[LDA] rhombohedral ordered Si0.5Ge0.25Sn0.25 (R3m) (remark: doubtful: it includes the strain energy of another functional's geometry): energy of formation = 0.11 eV per atom
[WC] Mg2ZnO3 (P-3m1), (10-10) surface, 7.7 Å film: computed band gap = 0.00 eV
[PBE] beta-Y2Si2O7 (C2/m), V_Y (q = 0) defect, 33-atom cell: net spin moment of the cell = 3 μB, largest spin moment on one atom = 0.270 μB
[WC] hexagonal ordered Ta0.25Nb0.75N (P-6m2), O_N defect (next to 3 Nb and 3 Ta), 1 in 16: density of states within about 0.4 eV of the Fermi level = 0.174 states/eV per atom